DFT results

Fe2Co4AlGe in R-3m, rhombohedral by r2SCAN meta-GGA => total magnetic moment per atom 1.38 μB/atom
LiAuSe2 in C2/m, monoclinic by r2SCAN+rVV10 => total magnetic moment per atom 0.00 μB/atom
AgAu2BiO in P1 by r2SCAN+rVV10 => total magnetic moment per atom 0.00 μB/atom
HfTi3O5 in P2_1/c, monoclinic by r2SCAN+U (remark: the magnetic order is undecided) => total magnetic moment per atom 0.00 μB/atom
Sr3NiO5 in C2/m, monoclinic by r2SCAN+U (remark: the magnetic order is undecided) => total magnetic moment per atom 0.05 μB/atom
Nb6Si4H in Pm, monoclinic by r2SCAN meta-GGA => total magnetic moment per atom 0.00 μB/atom
PtAuZnGa3 in P4/nmm by r2SCAN meta-GGA => total magnetic moment per atom 0.00 μB/atom
Hf8Ta4C7N4 in P3m1 by r2SCAN meta-GGA => total magnetic moment per atom 0.00 μB/atom